Calculated properties

1. baddeleyite-type HfO2, Mg incorporated on the Hf sublattice, net magnetization 1 μB (q = +1), 0 μB (q = 0): HSE06 (remark: the same atoms are lower as another defect) configuration coordinate displacement ΔQ for the +1/0 transition 2.75 amu^½ Å, peak atomic displacement for the +1/0 charge-state pair 0.19 angstrom